Simulation summary

Task: estimate the HSE06 with spin-orbit coupling result for ZnInGa$_{2}$As$_{3}$Te (space group Pc).
Answer: CB-edge spin splitting Δ$_{c}$ from HSE06 0.000 meV, HSE06 k-linear spin-splitting coefficient at the CBM 0.05 eV Å, Rashba character of the spin texture around the conduction band minimum in HSE06 84 %, single-axis share of the spin texture at the conduction band minimum in HSE06 86 %, overall single-axis fraction of the CBM spin texture (HSE06) 86 % and HSE06 VBM valley splitting 0.000 meV

Q: What does HSE06 with spin-orbit coupling give for Pt$_{2}$BP$_{7}$F$_{24}$ (space group R3m)?
A: The CB-edge spin splitting Δ$_{c}$ from HSE06 is 0.000 meV, the HSE06 k-linear spin-splitting coefficient at the CBM is 0.01 eV Å, the Rashba character of the spin texture around the conduction band minimum in HSE06 is 0.00 %, the HSE06 VBM valley splitting is 0.000 meV and the difference between the minimum direct gap and the fundamental gap (HSE06+SOC) is 0.05 eV.